First-principles data

bare Ru(0001), surface Ru atom (bonded to 9 Ru, and to F of the adsorbate; level with the adsorbate-free surface's top heavy atom; one of 8 alike) beside reacted NF3 (split into N (on Ru) and 3 × F (on Ru)), coverage 0.99 per nm²; RPBE ΔSCF on r2SCAN+rVV10 geometries (remark: its lab check passed, but had no case like this; other products may be lower); Ru 3d5/2 XPS peak position on a Fermi-referenced binding-energy scale calibrated with one measured line: 279.76 eV; Ru 3d5/2 binding energy shift relative to the substrate peak: -0.24 eV